Simulation summary

Y4Se3S (Cmmm) by linear response in r²SCAN => electron-phonon coupling constant λ 0.50